* F at an interstitial site in a-InGaZnO4, -1 charge state, F as fluoride coordinated to Ga (1.90 Å) and Zn (2.07 Å): r²SCAN (remark: a learned potential made the glass) highest harmonic vibrational frequency of the defect atoms (host fixed) 417 cm-1, atoms-in-molecules (AIM) charge on that fluorine atom -0.79 e